DFT results

r2SCAN run on cubic TiNiZn3 intermetallic (#221) finished: absorption cross section per unit volume of a small sphere in water from 400 to 700 nm = 16 μm²/μm³, absorption cross section per unit volume of a small sphere in water from 700 to 1350 nm = 5.4 μm²/μm³
r2SCAN run on VMoP (Pnma) finished: absorption cross section per unit volume of a small sphere in water from 400 to 700 nm = 12 μm²/μm³, absorption cross section per unit volume of a small sphere in water from 700 to 1350 nm = 3.4 μm²/μm³